Computed values

* Ti3ZnC (space group Pm-3m): DFT (r2SCAN) net magnetic moment 0.00 μB per atom
* SnRu2Mo4Se8 (space group P-1): r2SCAN+rVV10 net magnetic moment 0.00 μB per atom
* ScAlCO (space group P3m1): r2SCAN+rVV10 net magnetic moment 0.00 μB per atom
* HfScO2Br2 (space group Pmm2, No. 25): HSE06+D3 net magnetic moment 0.00 μB per atom
* SnLi6Ge2O9 (space group Cmc2_1, No. 36): DFT (r2SCAN) net magnetic moment 0.00 μB per atom
* Sr2CoMnO6 (space group P4/mmm): r2SCAN+U net magnetic moment 0.00 μB per atom
* Ir2KP2 (space group I4/mmm, No. 139): DFT (r2SCAN) net magnetic moment 0.00 μB per atom
* lithium oxychloride (space group R-3m, No. 166): DFT (r2SCAN) net magnetic moment 0.00 μB per atom
* Cs2KGaF6 (space group Fm-3m): DFT (r2SCAN) net magnetic moment 0.00 μB per atom
* Cr2Li4O5 (space group C2/m, No. 12): DFT (r2SCAN) net magnetic moment 0.00 μB per atom
* HfZnRb2O4 (space group I-4, No. 82): DFT (r2SCAN) net magnetic moment 0.00 μB per atom
* TlLuS2 (space group R-3m): r2SCAN+rVV10 net magnetic moment 0.00 μB per atom
* Sn2PtNi (space group Pnnm, No. 58): DFT (r2SCAN) net magnetic moment 0.00 μB per atom
* In2TiO5 (space group C2/m): DFT (r2SCAN) net magnetic moment 0.00 μB per atom
* PtZrGe (space group F-43m, No. 216): DFT (r2SCAN) net magnetic moment 0.00 μB per atom
* LaSb2 (space group I4/mmm): DFT (PBE) net magnetic moment 0.00 μB per atom